DFT results

| Compound | Space group | System | Functional | Remark | Result |
|---|---|---|---|---|---|
| Cr1 Cu1 Pt6 | Fm-3m, cubic | neutral point defect V_Cu, 32-atom cell | DFT (PBEsol) | doubtful | total magnetization of the cell 8.52 μ_B |
| ZnPS3 | - | neutral P vacancy in a sheet, 30-atom cell, from the pure elements | DFT (PBEsol) | - | ΔEf 2.2 eV |
| C4 Mn1 Mo5 N4 Ru2 | P3m1, trigonal | close pair | DFT (PBEsol) | - | electronic DOS in a window of about ±0.4 eV centered on the Fermi energy 0.554 states/eV per atom |
| Ge5 Sn1 | Cm, monoclinic | - | HSE06 hybrid DFT | - | calculated max. energy gap near EF 0.272 eV; calculated energy separation between the highest filled and lowest empty states 0.272 eV |
| Y10Ga3Bi3 | P-62m | neutral Y vacancy (next to 2 Bi, 3 Ga and 10 Y), 32-atom cell, from the pure elements | MACE-MPA-0 (machine-learned potential) | - | ΔEf 2.7 eV |
| Cl6 Cr1 Cs2 Pb1 | I4/m, tetragonal | point defect Bi_Pb, 1 in 4 | HSE06 hybrid DFT | doubtful: it includes the strain energy of another functional's geometry | substitutional energy 1.9 eV |
| Ta2WMoC4 | P3m1 | Hf substituting for Ta (site 1 of 2), 1 in 8 | r2SCAN+SOC | - | substitutional energy 0.6 eV |
| P2 Se1 | P21/m, monoclinic | point defect I_Se, 1 in 8 | r2SCAN+D3(BJ) | - | substitutional energy 0.7 eV |
| ZrOTe | P4/nmm | sheet, 1 layer | DFT (PBEsol) | - | mh* (harmonic average over directions) 0.301 m0 |
| Mo1 Pd8(110) surface | I4/mmm, tetragonal | 11.6 Å film | TM | doubtful: it includes the strain energy of another functional's geometry | surface energy 2.0 J m⁻² |
| Zr2TiPd2Ni2As4 | Pm | - | r2SCAN meta-GGA | - | cell parameter a 6.460 Å; b lattice parameter 3.837 Å; unit cell dimension c 7.375 Å; density 7.815 g cm⁻³; average nearest-neighbor distance ⟨dNN⟩ 2.480 Å; β angle of the conventional unit cell 90.77 degrees |
| Cu5 Pt2 Zn1 | Pbam, orthorhombic | neutral point defect Zn_Cu (site 3 of 3), 32-atom cell, from the pure elements | HSE06 hybrid DFT | doubtful: it includes the strain energy of another functional's geometry | ΔEf -0.6 eV |
| Ca1 N2 Zr1 | R-3m, rhombohedral | neutral point defect H_i, 28-atom cell, from the pure elements | r2SCAN+D3(BJ)-ATM | - | ΔEf 0.8 eV |
| In1 Mn1 V6 | Pm-3, cubic | point defect Zn_Mn, 1 in 4 | r2SCAN meta-GGA | - | substitutional energy -0.2 eV |
| Al6 As1 P5 | C222, orthorhombic | - | GFN1-xTB (tight binding) | - | B0 69 GPa |
| Cl6 Cs2 Hg1 Pd1(100) surface | I4/mmm, tetragonal | 3.7 Å film | DFT (PBEsol) | - | E_vac − E_VBM 5.7 eV |